Calculated properties

When a neutral missing P atom in Cu7P [Fm-3m, #225] (32-atom cell, Cu-rich growth conditions) is calculated with HSE06 (remark: doubtful: it includes the strain energy of another functional's geometry), the defect formation energy is 0.91 eV.
When a neutral Mo-on-Zr antisite (site 2 of 2) in Zr3Nb2MoN6 [P-6m2] (48-atom cell, from the pure elements) is calculated with MACE-MPA-0 (machine-learned potential), the defect formation energy is 2.98 eV.
We ran PET-OMAD-S (machine-learned potential) on a neutral C vacancy (next to 3 Mo and 3 Ti) in Ti2Mo2C3 [R-3m] (28-atom cell, from the pure elements) and found that its defect formation energy is 1.75 eV.
We ran PBEsol on a neutral missing Al atom (site 1 of 2) in Pt2NiCuAl2 [R3m, #160] (24-atom cell, μi = μi(pure element)) and found that its defect formation energy is 2.92 eV.